Computed values

crystal	symmetry	case	theory	remark	result
amorphous In-Ga-Zn oxide (In:Ga:Zn = 2:1:3)	-	In atom (bonded to 6 O; 2.87 Å from the defect) at an O vacancy holding two H (charge +2; as one H on metal and a hydroxyl; the missing O was bonded to 4 In; nearest metals In at 2.2 Å, In at 2.2 Å, In at 2.5 Å, Zn at 3.0 Å and In at 3.1 Å)	r²SCAN	such values missed their lab check, which had only other elements; a learned potential made the glass; includes a lasting rearrangement of the glass	quadrupole coupling constant C_Q of ¹¹⁵In 225 MHz; η<sub>Q</sub> 0.04
orthorhombic dinickel silicide	Pnma	Rh diffusion by exchange with a vacancy, substitutional on the Ni site, paired with a Ni vacancy, b < a < c setting	RPBE on r²SCAN geometries	not checked against measurements	vacancy–solute binding energy, positive for attraction 0.09 eV